Re5Si3 (I4/mcm): theory against experiment

Formation energy: calculated: r2SCAN -0.108 eV/atom; LDA -0.123 eV/atom | experiment: -157.3 kJ/mol, or -0.2038 eV/atom (formation enthalpy, tetragonal, 298 K, uncertainty 62.8 kJ/mol)